r2SCAN with HSE06 band edges run on GaPSeS3 [P1], S on Se's site finished: transition level above valence band (+1/0) = 0.04 eV, transition level below conduction band (+1/0) = 3.09 eV
hybrid DFT (HSE06) run on Ag1 Cu1 In2 S4 [#121], missing In atom finished: transition level above valence band (+1/0) = 0.26 eV, transition level below conduction band (+1/0) = 0.82 eV
r2SCAN with HSE06 band edges run on Mg1 P4 [#14], C substitutional on P, 4e Wyckoff site, (x, y, z) = (0.25, 0.21, 0.75) finished: transition level above valence band (0/-1) = 0.04 eV, transition level below conduction band (0/-1) = 1.16 eV
r2SCAN with HSE06 band edges run on α-TeO2 [P41212], Sb on Te's site finished: transition level above valence band (0/-1) = 1.24 eV, transition level below conduction band (0/-1) = 2.91 eV